compound & symmetry & functional & result \\
\hline
TlCr3V2S8 & Cm & r2SCAN & magnetic moment per atom 0.00 μB/atom \\
FeCr3Ta2 & P63/mmc & r2SCAN & heat of formation 0.04 eV/atom \\
Be2ZnCl6 & Fdd2 & PBE & computed bandgap energy 5.14 eV \\
PbPt2Gd2 & P4/mbm & r2SCAN & ρ_calc 13.20 g/cc; ΔE vs. competing phases -22 meV per atom; energy of cohesion 5.54 eV/atom; Fermi-level density of states 0.45 per eV per atom \\
CsFeS2 & I-42d & PBE & heat of formation -0.80 eV/atom \\
RhFe3Sc2 & R-3m & r2SCAN & ρ_calc 6.53 g/cc; energy of cohesion 4.98 eV/atom; Fermi-level density of states 0.414 per eV per atom \\
MgH(BH4) & I212121 & HSE06 & computed E_g^dir 6.46 eV \\
BeLi4TeBr4 & P3m1 & r2SCAN & ΔE vs. competing phases 33 meV per atom \\